Calculated properties

1. zinc-blende indium(III) phosphide in F-43m, Si dopant on a P site, charge 0, spin 1/2, about Cs symmetry, nucleus: In with 3 P at 2.54 to 2.56 Å and 1 Si at 2.65 Å, 2.65 Å from the atom with the most spin: PBEsol on HSE06 geometries (remark: sensitive to the k-mesh; rough, as it's sensitive to the k-mesh; the isotropic part lacks core polarization) isotropic part of the ¹¹⁵In hyperfine interaction 45.9 MHz, anisotropic ¹¹⁵In hyperfine interaction constant b (A∥ = a + 2b) 31.4 MHz
2. c-indium sesquioxide, interstitial N atom, charge +2, spin 1/2, about C1 symmetry, nucleus: In with 5 O at 2.11 to 2.16 Å, 3.28 Å from the atom with the most spin: r2SCAN on HSE06 geometries (remark: the isotropic part lacks core polarization) isotropic part of the ¹¹⁵In hyperfine interaction 58.9 MHz, anisotropic ¹¹⁵In hyperfine interaction constant b (A∥ = a + 2b) 2.97 MHz
3. IGZO (InGaZnO4) in P2/m, vacancy on the O sublattice, Ga and Zn ordered in rows, charge +1, spin 1/2, on the O site with 3 In and 1 Zn at a mean 2.12 Å, about Cs symmetry, nucleus: In with 5 O at 2.12 to 2.22 Å, 3.42 Å from the atom with the most spin, mean of 2 alike: PBEsol on HSE06 geometries (remark: this charge is never the stable one; the isotropic part lacks core polarization) isotropic part of the ¹¹⁵In hyperfine interaction 773 MHz, anisotropic ¹¹⁵In hyperfine interaction constant b (A∥ = a + 2b) 18.2 MHz
4. monoclinic hafnium dioxide, complex of a Zr dopant on a Hf site and an In dopant on a Hf site, charge +1, spin 1, about C1 symmetry, nucleus: In with 6 O at 2.08 to 2.33 Å, part of the defect, 2.2 Å from the atom with the most spin: DFT-HSE06 (remark: the isotropic part lacks core polarization) isotropic part of the ¹¹⁵In hyperfine interaction -106 MHz, anisotropic ¹¹⁵In hyperfine interaction constant b (A∥ = a + 2b) 1.65 MHz
5. hexagonal gallium(III) nitride, complex of a vacancy on the N sublattice and an In dopant on a Ga site, charge +2, spin 1/2, about Cs symmetry, nucleus: In with 3 N at 2.10 to 2.11 Å, part of the defect and with the most spin: r2SCAN on HSE06 geometries (remark: the isotropic part lacks core polarization) isotropic part of the ¹¹⁵In hyperfine interaction 635 MHz, anisotropic ¹¹⁵In hyperfine interaction constant b (A∥ = a + 2b) 90.3 MHz